Computed values

| compound | symmetry | system | theory | mean lattice constant a (of the host's cell) [Å] |
|---|---|---|---|---|
| molybdenum (Mo) | Im-3m | ordered alloy formed by replacing 1 out of every 16 Mo atoms with As, neutral Mo15As cell of symmetry Pm-3m | RPBE | 3.171 |